DFT results

r²SCAN+D3(BJ) predicts that ordered In0.5Ga0.5Se (#160) (remark: doubtful: it includes the strain energy of another functional's geometry) has a formation energy of -0.64 eV per atom. LDA predicts that Ti2VCN2 (#44) (remark: doubtful: it includes the strain energy of another functional's geometry) has a formation energy of -1.54 eV per atom. revPBE gives hafnium nitride (HfN) (#194) (remark: doubtful: it includes the strain energy of another functional's geometry) a formation energy of -1.72 eV per atom. In experiments on HfN (B1, Fm-3m), the formation enthalpy is -88.2 kcal/mol (298 K). PBEsol predicts that ordered Sc0.5Al0.5N (#156) has a formation energy of -1.55 eV per atom.